When an ordered alloy with Sc on 1 of 8 Ga sites in GaN in P63mc (wurtzite structure, neutral Ga7ScN8 cell of symmetry P3m1, in tension along [0001], other stresses relaxed) is calculated with r2SCAN, the bond distance r_Ga–N (bond with the largest elongation, ε$_{tensile}$ = 12.5%) is 2.252 Å, the bond distance r_Ga–N (bond with the largest elongation, ε$_{tensile}$ = 12.9%) is 2.293 Å, the bond distance r_Ga–N (bond with the largest elongation, ε$_{tensile}$ = 13.3%) is 2.323 Å and the bond distance r_Ga–N (bond with the largest elongation, ε$_{tensile}$ = 15%) is 2.436 Å.